DFT (PBEsol) gives PtPdF8 (Imm2) (remark: doubtful: the cell and its end members may not have kept one structure) an energy relative to the composition-weighted average of PdF4 and PtF4 in their I41md forms of -10.24 meV/atom.